DFT results

crystal & symmetry & case & method & electron affinity [eV] & experiment \\
\hline
ZnS & P63mc & (10-10) surface, ending in Zn5S5 over Zn6S6, from the bulk band edges & r2SCAN & 3.8 & ZnS (phase not stated): electron affinity = 3.9 eV (300 K) \\